Computed values

- ScMoN3 [Ama2, orthorhombic], +4.5% biaxial strain in the (100) plane, other dimensions held: PBEsol total energy per atom referenced to zero strain 39.59 meV per atom, mean in-plane normal stress in the tension-positive convention 9.512 GPa
- La2Ni3Ge [P-6m2], +0.5% biaxial strain in the (0001) plane: HSE06 average DOS within approximately ±0.2 eV of the Fermi level 0.431 states/eV per atom, total energy per atom referenced to zero strain 0.736 meV per atom, mean in-plane normal stress in the tension-positive convention 0.946 GPa
- TiWVC3 [P3m1, trigonal]: HSE06 stiffness matrix element C33 589.4 GPa, stiffness matrix element C44 244.9 GPa, Hill-averaged Poisson ratio 0.229, longitudinal sound speed in the polycrystalline material 8.344 km/s, polycrystalline shear wave velocity 4.947 km/s, Debye temperature Θ_D from the average sound velocity 767.4 K
- Al4Sb3As [R-3m], at 3 GPa: r2SCAN ΔV/V -3.825 %
- Ba2Mg [I4/mmm, tetragonal]: PBEsol frequency of the lowest Γ-point optical mode (negative values denote imaginary frequencies) 61.38 1/cm, phonon resistivity ρ_ph perpendicular to c at T = 300 K 44.64 μΩ·cm, phonon-limited electrical resistivity ρ_c at 300 K 84.57 μΩ·cm, electron-phonon coupling strength λ 0.441, electronic MFP λ_e (T = 300 K) 4.007 nm
- Tl3NbS4 [I-43m, cubic]: PBEsol (remark: without LO-TO splitting) maximum zone-center phonon frequency (no LO-TO splitting) 419 1/cm
- NaIrSe2 [P-3m1, trigonal]: PBEsol (remark: doubtful) ε_s 15
- BaLaZn2Sb2 [P-3m1]: WC average DOS within approximately ±0.2 eV of the Fermi level 0.599 states/eV per atom
- InGa4PAs4 [R3m, rhombohedral], +0.75% biaxial strain in the (0001) plane: r2SCAN+D4 total energy per atom referenced to zero strain 1.306 meV per atom, mean in-plane normal stress in the tension-positive convention 1.192 GPa
- Si4C3Ge [I-42m, tetragonal], +0.5% uniaxial strain along [110]: PET-OMat-S (machine-learned potential) V/N 13 A^3/atom
- ZrTi2Se6 [P-3m1, trigonal], -3.6% uniaxial strain along [1-100], other dimensions held: r2SCAN+D3(BJ) average DOS within approximately ±0.2 eV of the Fermi level 0.193 states/eV per atom, total energy per atom referenced to zero strain 11.21 meV per atom, σ (uniaxial, tension positive) -4.491 GPa
- MgAl2SnAs4 [I-42m, tetragonal]: r2SCAN V/N 25 A^3/atom
- Sc4GaN5 [Immm, orthorhombic]: OFR2 (remark: doubtful: it includes the strain energy of another functional's geometry) E_f -1.8 eV per atom
- Ba6Bi3IBr2 [C2/m]: r2SCAN theoretical density 5.339 g/cm3, average nearest-neighbor distance ⟨d_NN⟩ 3.496 Å, lattice constant a 8.839 Å, cell length b 15.30 Å, lattice parameter c 8.517 Å, β (conventional cell) 110.3 °
- Cd3ZnTe4 [P3m1, trigonal]: HISS Debye temperature Θ_D from the average sound velocity 180.8 K
- Ga3N2As [P3m1, trigonal]: PET-MAD-S 1.6 (machine-learned potential) V/N 15 A^3/atom
- Pt5InP [P4/mmm]: HSE06 average DOS within approximately ±0.2 eV of the Fermi level 0.126 states/eV per atom
- SnSc2Te4 [R-3m, rhombohedral]: rVV10 V/N 32 A^3/atom
- Cs2Ca2AsBi [P4mm, tetragonal]: vdW-DF (remark: doubtful) hole effective mass (harmonic mean over directions) 1.325 m_0
- IrPS [P2_13, cubic]: SevenNet-0 (machine-learned potential) V/N 15 A^3/atom
- niobium diboride (NbB2) [P6_3/mmc, hexagonal]: rSCAN calculated VBM–CBM gap 0.0 eV [measured: NbB2 (phase not stated): band gap = 0 eV (metallic, no gap)]
- MgPb2HgTe4 [Pm, monoclinic]: BLYP hole effective mass (harmonic mean over directions) 0.207 m_0
- RuCu5 [R32]: PBEsol compression modulus 190 GPa
- CsKSeF6 [P312, trigonal]: PBEsol+D3(BJ) (remark: doubtful) hole effective mass (harmonic mean over directions) 3.651 m_0